With r2SCAN, we obtain for Pd5IrAg2 (space group P2/m, No. 10) a mean distance from the Ir site to its 12 nearest neighbours of 2.755 Å. Calculations on Ir2Ag5 (space group C2/m) with r2SCAN yield a mean distance from the Ir site to its 12 nearest neighbours of 2.846 Å. With r2SCAN, we obtain for TaIr5 (space group C2/m, No. 12) a mean distance from the Ir site to its 12 nearest neighbours of 2.750 Å. Calculations on VIr2Ni2 (space group C2/m) with r2SCAN yield a mean distance from the Ir site to its 12 nearest neighbours of 2.611 Å.